At the rev-vdW-DF2 level, SiH(CH₃)₃ on acac-precovered Ru(0001) (2.5 acac/nm²) (1.59 nm² cell, acac: acetylacetonate) shows a C–Si bond distance in the adsorbate of 1.88 Å and a Si–H bond distance in the adsorbate of 1.50 Å.